First-principles data

InAs, titanium incorporated on the indium sublattice, charge +1, no free-carrier scattering, 1e20 defects/cm³ by PBEsol (partly with r²SCAN force constants) + T-matrix and Boltzmann transport (remark: the same calculation in r2SCAN missed its lab check on dopants that give free carriers; the defect's scattering is probably a little low; the host's gap nearly or wholly closes in this functional) -> ⟨τ<sub>ph</sub>-def⁻¹⟩ at 0.5 THz 0.25 ns⁻¹, ⟨τ<sub>ph</sub>-def⁻¹⟩ at 1 THz 9.8 ns⁻¹, ⟨τ<sub>ph</sub>-def⁻¹⟩ at 1.5 THz 51 ns⁻¹, ⟨τ<sub>ph</sub>-def⁻¹⟩ at 2 THz 61 ns⁻¹
bare rutile TiO2(110), ordered monolayer of the phosphonic acid C8H19O3P (R-PO(OH)2 → RPO3H* + H*, R = octyl, H* on a surface anion) by optB88-vdW on rev-vdW-DF2 geometries (remark: not checked against measurements; sensitive to the slab's thickness; a small difference, which magnifies errors; at one density or more, protons moved, so the layer isn't quite the equation's product) -> reaction energy per additional molecule as coverage goes from 2.61 to 3.49 nm⁻² (negative if favourable) -2.8 eV
isolated neutral Si–Se atom pair, lowest electronic state found, head-on collision, by centre-of-mass energy by scalar-relativistic CCSD(T) (remark: not checked against measurements) -> minimum internuclear distance at a collision energy of 1000 eV 0.4945 Å, minimum internuclear distance at a collision energy of 3000 eV 0.3249 Å
tetragonal (P42/nmc) ZrO<sub>2</sub> doped with Mo on 6.25% of the cation sites and charge-compensating vacancies on 3.12% of the cation sites, stress-free, one quasi-random Zr29Mo2O64 cell by r²SCAN (remark: not checked against measurements; the tetragonal cell is distorted, and is tetragonal only on average) -> ε<sub>∞</sub> (mean) 5.11
N on C's site with added H near the interface of SiO2 on 4H-SiC(11-20), 2.4 Å into the 4H-SiC from interface 1 by HSE (remark: one site in one model) -> integrated spin density in charge state +1 1 Bohr magnetons, largest Hirshfeld atomic magnetic moment, on C, in charge state +1 0.56 Bohr magnetons
removal of SH from gaseous GeH<sub>3</sub>(SH) to leave GeH<sub>3</sub> by r²SCAN-D4//ωB97X-D3(BJ) (remark: not checked against measurements) -> 0 K bond dissociation energy 3.19 eV
an isolated pair of neutral Ti and Zr atoms, lowest electronic state found by scalar-relativistic r²SCAN -> excitation energy from the lowest to the next electron configuration found at 1.8 Å 0.23 eV, excitation energy from the lowest to the next electron configuration found at 2 Å 0.35 eV
vacancy-compensated La-doped Pca2₁ Hf<sub>0.5</sub>Zr<sub>0.5</sub>O<sub>2</sub>, La on 6.25% of cation sites and vacancies on 1.56% of O sites, (001) film at -3% biaxial strain, one quasi-random Hf15Zr15La2O63 cell by r²SCAN (remark: not checked against measurements) -> unit-cell edge length a 5.139 Å, b lattice parameter 4.925 Å, unit-cell edge c 5.235 Å
C (Fd-3m, cubic), tungsten substitutional, with the pure elements as reservoirs by HSE (remark: a hybrid suits this metal reservoir poorly; not checked against measurements) -> formation energy (E<sub>F</sub> = E<sub>g</sub>/2) 13.59 eV, ground-state defect charge for E<sub>F</sub> − E<sub>V</sub> = E<sub>g</sub>/2 0.00 e, defect formation energy at the valence band maximum (q = +2) 11.94 eV, defect formation energy at the valence band maximum (q = +1) 12.34 eV, defect formation energy at the valence band maximum (q = 0) 13.59 eV
methylated amorphous SiO<sub>2</sub> as a model for SiOCH, with 2.8 Si–CH<sub>3</sub> nm⁻² and 1.4 OH nm⁻², reaction O-H* + AlHMe2 → O-AlMe2* + H2 (AlHMe2 = hydridodimethylaluminium), 1.45 nm² cell by rev-vdW-DF2//r²SCAN+rVV10 (remark: r2SCAN+rVV10 missed its lab check on barriers; one patch of a glass that a learned potential made; the slab may have a lower form) -> barrier height measured from the adsorbed state 0.37 eV, E<sub>TS</sub> − E(separated reactants) -0.64 eV
Ge, lithium substitutional, charge -1, 2 unpaired electrons, no free-carrier scattering by HSE06 (partly with r²SCAN force constants) + T-matrix and Boltzmann transport (remark: the same calculation in r2SCAN missed its lab check on dopants that give free carriers; leaves out scattering by the defect's spin or reorientation; rough, as its electronic state depends on the k-points; rough, as an atom is too loosely held to be harmonic) -> critical defect concentration for a 10% drop in κ<sub>L</sub> at 300 K 2.5e+18 cm^-3, critical defect concentration for a 50% drop in κ<sub>L</sub> at 300 K 4.5e+19 cm^-3
amorphous InGaZnO4 of low density (4.75 g/cm³), O atom (neighbours Ga at 1.80 Å (which has 3 O), Ga at 1.86 Å (4 O), Zn at 2.01 Å (4 O); 2.18 Å from the defect) at an O vacancy (charge +2; the missing O was bonded to 1 In, 1 Ga and 1 Zn; nearest metals Zn at 1.9 Å, In at 2.2 Å, Ga at 2.5 Å, Ga at 3.2 Å and Ga at 3.3 Å) by LAK on r²SCAN geometries (remark: such values missed their lab check; a learned potential made the glass) -> ¹⁷O quadrupolar coupling constant C_Q 4.10 MHz, η (EFG) 0.51
AuAl2 (Fm-3m), interstitial Cl, under 1 bar each of HCl and H2, if no compound forms by PBEsol on rescaled r²SCAN geometries (remark: not checked against measurements) -> common logarithm of the equilibrium Cl-to-host atom ratio in solid solution at 100 °C -46.1, common logarithm of the equilibrium Cl-to-host atom ratio in solid solution at 400 °C -27.2, common logarithm of the equilibrium Cl-to-host atom ratio in solid solution at 800 °C -18.3
amorphous Si3N4 with 4.3 NH2 and 4.3 NH per nm², reaction N-H* + Si2Cl6 → N-SiCl3* + SiHCl3, 1.16 nm² cell by ωB97M-V//r²SCAN+rVV10 (remark: r2SCAN+rVV10 missed its lab check on barriers; a higher saddle may lie on the way; its edge-sharing tetrahedra may be unusually reactive; one patch of a glass that a learned potential made; the slab has a lower form) -> E<sub>TS</sub> − E(separated reactants) -0.56 eV
Si (Fd-3m, cubic), ordered alloy with C substituting for 1 of 8 Si atoms, neutral Si7C cell of symmetry P-43m, in shear on (111) along [11-2], other stresses relaxed by GGA-PBEsol (remark: not checked against measurements; earlier instabilities weren't tested) -> ideal shear strength (ISS) taken as the first peak in true stress 5.78 GPa, engineering shear strain at peak shear stress 21 %, solute-induced relative change in the ideal shear strength (ISS) of the host -13.7 %
elementary step CH<sub>3</sub>CH* → CH<sub>3</sub>* + CH* on TiN(100) with mixed N/Ti termination by harmonic transition-state theory on r²SCAN+rVV10//rev-vdW-DF2 (remark: the same calculation in rev-vdW-DF2 missed its lab check on barriers) -> log10(k<sub>f</sub>/s⁻¹) at 200 °C -0.7, log10(k<sub>f</sub>/s⁻¹) at 300 °C 1.8, log10(k<sub>f</sub>/s⁻¹) at 400 °C 3.5, common logarithm of the rate constant of the back reaction in s⁻¹ per site, at 300 °C and unit coverages 3.6